DFT results

Ag3Au3Zn4 (#12) by optB88-vdW (remark: doubtful: it includes the strain energy of another functional's geometry) → enthalpy of mixing ΔH_mix from the Immm end members Au3Zn2 and Ag3Zn2 -34.98 meV atom⁻¹
BaHN (#107) by DFT (PBEsol) → average ε∞ 5.124, mean long-wavelength refractive index 2.264, Δn (ne − no) -0.112
Sc2BrCl5 (#1) by r2SCAN+D3(BJ) → ΔHf -2.45 eV per atom
AgCu2InS4 (#121), in the unit cell of AgCu2GaS4 by DFT (PBEsol) → intrinsic resistivity at 300 K 45.9 μΩ-cm
Zr2SSe2Te (#6) by rVV10 → cell volume per atom 27.1 A^3/atom
Au2ZnCl4 (#82) by TM (remark: doubtful: it relaxed to a cell whose proportions differ from the given one's by over 8%) → ΔHf -0.36 eV per atom
Y2ZnPd3 (#166) by PET-OMat-S (machine-learned potential) → lowest zone-center optical phonon frequency (negative if imaginary) 55.85 cm^-1
L10 PtPd (P4/mmm) by EAM (force field) → E − E(CuPt-type) 13.94 meV atom⁻¹
BaIrRhO6 (#149) by SevenNet-0 (machine-learned potential) → elastic constant C44 26.43 GPa, isotropic Poisson ratio (VRH) 0.380, isotropic aggregate VP 4.228 km s⁻¹, polycrystalline transverse sound velocity 1.862 km s⁻¹, elastic-constant Debye temperature TD 250.9 K
BaMg2S3 (#164) by r2SCAN meta-GGA → ΔHf -1.79 eV per atom
Ba2SiS4 (#11), in the unit cell of Sr2SiS4 by HSE06 hybrid DFT → computed Eg 3.84 eV
InSn3C3N (Pm) by DFT (PBEsol) → ΔHf 0.57 eV per atom
ScIn3GaN5 (R3m) by r2SCAN+rVV10 → cell volume per atom 14.4 A^3/atom
BaS3 (#41), +2.4% uniaxial deformation along [010] by r2SCAN meta-GGA → maximum first-shell bond length around barium 3.490 Å, mean transverse strain ε_trans -1.023 %
Zn6S2TeSe3 (P1), -1.5% uniaxial strain along [001] by DD-RSH-CAM → computed Eg (direct) 2.961 eV
CsLi2CeCl6 (#148) by r2SCAN meta-GGA → net magnetic moment μ 0.10 μB/atom